First-principles data

We ran vdW-DF-cx on a Bi dopant on a Zn site in cubic spinel ZnGa2O4 (1 in 4) (remark: doubtful: it includes the strain energy of another functional's geometry) and found that its substitution energy is 3.73 eV.